{"compound": "NaLi2N", "space_group": "P63/mmc", "method": "DFT-HSE06", "computed minimum direct band gap [eV]": 1.54}